Simulation summary

We ran N12 on Bi1 F4 Fr2 H2 Rb1 (I4/mmm) and found that its hole effective mass (harmonic mean over directions) is 0.858 mₑ. We ran DFT (r2SCAN) on Al2PSbO8 (Cmmm) and found that its hole effective mass (harmonic mean over directions) is 1.461 mₑ. We ran TASK on Bi1 Cs1 I6 Pb1 (P312) (remark: doubtful) and found that its hole effective mass (harmonic mean over directions) is 7.925 mₑ. We ran r2SCAN+D3(BJ)+SOC on Hf1 S5 Se1 Sn2 (P3m1) and found that its hole effective mass (harmonic mean over directions) is 0.522 mₑ. We ran DFT (PBEsol) on InCdBiBr4Cl2 (C2) and found that its hole effective mass (harmonic mean over directions) is 0.679 mₑ, its Voigt–Reuss–Hill shear modulus is 5.33 GPa, its modulus of elasticity (Hill average) is 14.45 GPa, its highest Γ-point phonon frequency of the simulation cell is 197.4 cm^-1, its mixing energy relative to InCdBiCl<sub>6</sub> and InCdBiBr<sub>6</sub> in the P312 structure is 0.958 meV per atom and its ν (Hill average) is 0.357. When Ag2 As1 Cs4 P1 (Amm2) is calculated with DFT (PBEsol), the hole effective mass (harmonic mean over directions) is 0.928 mₑ, the Voigt–Reuss–Hill shear modulus is 7.27 GPa, the modulus of elasticity (Hill average) is 19.36 GPa, the ν (Hill average) is 0.332, the polycrystalline longitudinal elastic wave velocity v<sub>l</sub> is 2.357 km s⁻¹ and the isotropic aggregate V<sub>S</sub> is 1.183 km s⁻¹. When Ca2 S4 Th1 (Cmmm) is calculated with DFT (r2SCAN) (remark: doubtful), the hole effective mass (harmonic mean over directions) is 1.389 mₑ. When Ge1 O6 Si1 Sn1 (P312) is calculated with optB88-vdW (remark: doubtful), the hole effective mass (harmonic mean over directions) is 3.218 mₑ.